First-principles data

PBEsol run on platinum (space group Fm-3m, #225), kink in the A-type step on the (111) surface, unreconstructed, from vicinal (9 7 13), kink spacing 6.9 Å, terrace width 9.3 Å, averaged over Pt atoms with coordination number 9 (cutoff 3.32 Å) finished: displacement u⊥ from the bulk lattice site (normal to the vicinal plane, positive outwards) = 0.01 Å, mean bond strain with respect to the bulk crystal = -0.7 %, centroid of the occupied d-projected DOS with respect to EF = -2.82 eV
r2SCAN run on TiRu (space group Pm-3m, #221), Au diffusion via vacancies, Ti-site substitutional–vacancy pair, vacancy also on the Ti site finished: net atomic charge of Au from Bader analysis, lowest-energy state = -0.83 e, magnetic moment of the gold atom in the minimum-energy configuration = 0 μB, defect-induced volume change upon relaxation, lowest-energy state = -3.7 Å³, nearest gold-ruthenium separation in the lowest-energy state = 2.75 Å, nearest gold-titanium separation in the lowest-energy state = 2.96 Å
LAK on r2SCAN geometries run on amorphous In-Ga oxide (In:Ga = 1:2), O atom (bonded to 1 In and 2 Ga at 1.86 to 2.13 Å), defect-free, quenched sample 4 (remark: such values missed their lab check; a learned potential made the glass; the sign means little, as η is near 1) finished: oxygen-17 quadrupolar coupling C_Q = -3.41 MHz
PBEsol on HSE06 geometries run on wurtzite gallium nitride (space group P6_3mc, #186), Rh_Ga defect, charge -1, spin 3/2, about C3v symmetry, nucleus: Ga with 4 N at 1.90 to 1.96 Å, 3.2 Å from the atom with the most spin, mean of 3 alike (remark: the isotropic part lacks core polarization) finished: gallium-69 contact hyperfine constant = 0.89 MHz, b(⁶⁹Ga) (axial hf term, A∥ = a + 2b) = -0.72 MHz
r2SCAN run on molybdenum (space group Im-3m, #229), ordered alloy with Hf substituting for 1 of 16 Mo atoms, uncharged Mo15Hf ordered cell, symmetry Pm-3m, pulled along [100] under uniaxial stress finished: tensile stress (true) at 13.4% extension = 29.2 GPa, tensile stress (true) at 15% extension = 29.0 GPa, tensile stress (true) at 17.5% extension = 28.1 GPa
r2SCAN on r2SCAN+rVV10 geometries run on bare β-Si3N4(0001), Cl atom (in Cl2Si; bonded to Si, and to Si of the surface) of the adsorbed product of the step SiCl3* → SiCl2* + Cl* (earlier: Si2Cl6 dissociates at its bond to SiCl3; SiCl3 = trichlorosilyl), coverage 0.67 per nm² (remark: the surface is metastable, as it has a lower form; the product may have lower forms) finished: Bader atomic charge q(Cl) in the electronic ground state = -0.74 e, final-state Bader charge of Cl, including the core-hole charge = -0.05 e, adsorbate's uptake of Bader electrons in response to core ionisation (overstates the charge transfer) = 0.24
rev-vdW-DF2 run on clean silver (111) surface, ordered monolayer of the amine C18H39N (R-NH2 → RNH2*, R = octadecyl), packing density 4.63 molecules/nm², 1 per supercell (remark: this kind of calculation missed its lab check) finished: film thickness from the topmost atom of the uncoated substrate to the topmost atom of the monolayer, ignoring hydrogen = 20.8 Å
RPBE//rev-vdW-DF2 run on Ni adatom formation via Ni(CH3N(CH2)CH2CH2N(CH3)CH3)* → Ni* + CH3N(CH2)CH2CH2N(CH3)CH3* on the Al-terminated (10-11) face of Ni2Al3 (remark: the surface itself rearranges) finished: energy barrier for the surface reaction from the adsorbed initial state = 1.20 eV
r2SCAN+rVV10 run on α-cristobalite SiO2(101) slab bearing 4.9 single silanols (≡Si-OH) per square nanometer of surface, band of the torsion of OH bonded to Si (one mode per cell) at the reacting site before the step Hf-O-H* + SiH(NMe2)3 → Hf-O-SiH(NMe2)2* + HNMe2 (earlier: HfCl4 binds at O-H and loses Cl as HCl, then H2O replaces the grafted group's Cl with OH, releasing HCl (three times)), cell covering 1.6 square nanometres (remark: such values missed their lab check in r2SCAN+rVV10) finished: harmonic normal-mode frequency = 813 1/cm
LAK on r2SCAN geometries run on Ga2O3 in the amorphous state, O atom (bonded to 3 Ga; 2.74 Å from the defect) at interstitial H (charge -1; as a hydroxyl; nearest metals Ga at 2.4 Å, Ga at 2.6 Å, Ga at 3.0 Å, Ga at 3.4 Å and Ga at 3.4 Å) (remark: such values missed their lab check; a learned potential made the glass; metals trap two of the electrons; includes a lasting rearrangement of the glass) finished: oxygen-17 quadrupolar coupling C_Q = 5.29 MHz
B3LYP-D4/C-PCM run on the third transition state in the aqueous cleavage of the Si-O bond of Si(OH)2-O in the ring Si(OH)2O(SiH2O)4 (a cluster model of SiO2) by HF with HCl, 3 further explicit waters, etchant at 1 mol/L, its parts already together, associative path; at this point: Si-O breaks finished: Si–O(leaving group) distance = 2.277 Å, imaginary frequency (absolute value) = 152 1/cm
r2SCAN-D4//ωB97X-D3(BJ) run on gas-phase reaction between SiH(CH3)3 and SiF2 yielding the insertion product CH3SiH(CH3)SiF2CH3 finished: reaction enthalpy ΔHr (298 K) = -154.2 kJ mol⁻¹